Calculated properties

We ran r2SCAN+rVV10 on rhombohedral Na₂LiScBr₆ (sodium lithium scandium bromide) [#146] and found that its m_h* (ab plane) is 3.6 m_0 and its effective mass of holes in the c direction is 1.0 m_0.